First-principles data

Sr2TiNbO6 in P4/mmm, No. 123 by optB88-vdW => D(E) averaged from about 0.2 eV below to about 0.2 eV above E_F 0.196 states/eV per atom
FeCoPd2 in F-43m by DFT-PBEsol => D(E) averaged from about 0.2 eV below to about 0.2 eV above E_F 1.046 states/eV per atom, ⟨v_F⟩ 2.553 10⁵ m/s, spin polarization P close to the Fermi level -68.51 %, largest local magnetic moment (spin contribution) 3.049 μB
Ge2Ga2Se5 in P-3m1, No. 164 by LDA+SOC => D(E) averaged from about 0.2 eV below to about 0.2 eV above E_F 0.203 states/eV per atom
TiSe2, two-dimensional (2D) nanosheet by rev-vdW-DF2 => D(E) averaged from about 0.2 eV below to about 0.2 eV above E_F 0.299 states/eV per atom
BaCuZrO4 in I4mm, No. 107, at p = 8 GPa by DFT-r2SCAN (remark: doubtful) => D(E) averaged from about 0.2 eV below to about 0.2 eV above E_F 0.091 states/eV per atom
AlCu in P6_3/mmc, No. 194, cell parameters taken from SnCu by DFT-PBE => D(E) averaged from about 0.2 eV below to about 0.2 eV above E_F 0.533 states/eV per atom, ⟨v_F⟩ 8.735 10⁵ m/s
CoNi3Si2 in P-3m1 by DFT-PBEsol => D(E) averaged from about 0.2 eV below to about 0.2 eV above E_F 0.562 states/eV per atom
WNbS3Se, two-dimensional (2D) nanosheet by DFT-PBE => D(E) averaged from about 0.2 eV below to about 0.2 eV above E_F 0.518 states/eV per atom
MnFeNi6 in Fm-3m by DFT (LDA) => D(E) averaged from about 0.2 eV below to about 0.2 eV above E_F 0.868 states/eV per atom, spin polarization P close to the Fermi level -23.00 %, largest local magnetic moment (spin contribution) 3.078 μB
CuCo2Ni in R-3m, No. 166 by revPBE => D(E) averaged from about 0.2 eV below to about 0.2 eV above E_F 1.008 states/eV per atom, ⟨v_F⟩ 3.178 10⁵ m/s, spin polarization P close to the Fermi level -69.06 %, largest local magnetic moment (spin contribution) 1.664 μB
LuNi2Si2 in I4/mmm, No. 139, ε_biax = -3% in the (001) plane by DFT (LDA) => D(E) averaged from about 0.2 eV below to about 0.2 eV above E_F 0.708 states/eV per atom
In2AsF in P4/nmm, No. 129 by DFT (LDA) => D(E) averaged from about 0.2 eV below to about 0.2 eV above E_F 0.326 states/eV per atom
ordered Zr0.6Ti0.4N in C2/m, No. 12, +2.25% shear deformation between [001] and [010] by revPBE => D(E) averaged from about 0.2 eV below to about 0.2 eV above E_F 0.392 states/eV per atom
ordered In0.5GaAl0.5Se3 in R3, No. 146, [0001] axis strained uniaxially by -3% by PW91 (remark: doubtful: the k-mesh, or the interpolation on it, may be too coarse) => D(E) averaged from about 0.2 eV below to about 0.2 eV above E_F 0.013 states/eV per atom
TaNiGe2Si2 in C2, No. 5, at p = 5 GPa by DFT-r2SCAN => D(E) averaged from about 0.2 eV below to about 0.2 eV above E_F 0.595 states/eV per atom
LiNb2O5 in Cmmm, +2.25% uniaxial strain along [010], other dimensions held by DFT-PBEsol => D(E) averaged from about 0.2 eV below to about 0.2 eV above E_F 0.222 states/eV per atom, ΔE vs. the undeformed cell 5.448 meV per atom, uniaxial stress σ (positive in tension) 6.241 GPa
Zr2InB in P6_3/mmc, No. 194, cell parameters taken from Zr2InC by TPSS => D(E) averaged from about 0.2 eV below to about 0.2 eV above E_F 0.699 states/eV per atom
R8 Ge, ε_biax = +0.8% in the (0001) plane by DFT-PBE (remark: doubtful: the average over energy may be far from the value at the Fermi level itself, and can even change the other way) => D(E) averaged from about 0.2 eV below to about 0.2 eV above E_F 0.140 states/eV per atom
Ni2InSb in Pmn21 by DFT-PBE => D(E) averaged from about 0.2 eV below to about 0.2 eV above E_F 0.379 states/eV per atom
HfWN2 in P-6m2, No. 187, +2.25% shear deformation between [0001] and [11-20] by DFT-PBEsol => D(E) averaged from about 0.2 eV below to about 0.2 eV above E_F 0.331 states/eV per atom, ⟨v_F⟩ 2.762 10⁵ m/s, ΔE vs. the undeformed cell 2.840 meV per atom, shear stress 3.769 GPa
WP in P-6m2, No. 187 by optB88-vdW => D(E) averaged from about 0.2 eV below to about 0.2 eV above E_F 0.407 states/eV per atom, ⟨v_F⟩ 6.440 10⁵ m/s
CaF2-type CoSi2 by DFT (LDA) => D(E) averaged from about 0.2 eV below to about 0.2 eV above E_F 0.330 states/eV per atom, ⟨v_F⟩ 7.759 10⁵ m/s
Ge2SiC in P3m1, at 0.5 GPa by GFN1-xTB (tight binding) => D(E) averaged from about 0.2 eV below to about 0.2 eV above E_F 0.451 states/eV per atom, ⟨v_F⟩ 5.262 10⁵ m/s
α-Hf by DFT-PBE => D(E) averaged from about 0.2 eV below to about 0.2 eV above E_F 0.801 states/eV per atom